[DFT (r2SCAN)] magnesium at the Σ7 (0001) twist grain boundary in hexagonal close-packed ruthenium, 1.33 nm² per solute atom (remark: this method missed its lab check): segregation energy at the most stable site, relative to a substitutional site in bulk Ru (negative = favorable segregation) = -0.76 eV